DFT results

Ba2LaMnSe5 (Cmc21) was studied in r2SCAN+rVV10, where its shear elastic modulus equals 16.8 GPa, its Young's modulus E equals 44.1 GPa, its Poisson ratio (ν) equals 0.32, its density equals 5.29 g/cm3, its K equals 38.6 GPa and its universal anisotropy index A^U equals 1.2. orthorhombic TbOsB₂ (terbium osmium boride) (No. 62) was studied in r²SCAN, where its average Bader charge of Tb equals 1.56 e, its average Bader charge of Os equals -0.51 e and its average Bader charge of B equals -0.52 e.